The (11-20) surface of SnSi5 [P3m1] (4.0 Å film, hydrogen-capped) was studied in DFT-r2SCAN, where its nucleus-to-nucleus film thickness excluding hydrogen atoms equals 2.166 Å and its closest contact distance among atoms other than hydrogen equals 2.339 Å. a (10-10)-oriented R8 Si surface [R-3, #148] (8.9 Å film, hydrogen-capped) was studied in DFT-PBE, where its nucleus-to-nucleus film thickness excluding hydrogen atoms equals 9.312 Å and its closest contact distance among atoms other than hydrogen equals 2.337 Å.